First-principles data

## NaSmB4O8 [P21212], pair: Na Sm
a learned potential results
lowest alternative site-ordering energy with the crystal as zero, by MLIP on cells optimised with the MLIP and not DFT (smallest cells, or any cell when clearly below zero): 2 meV atom⁻¹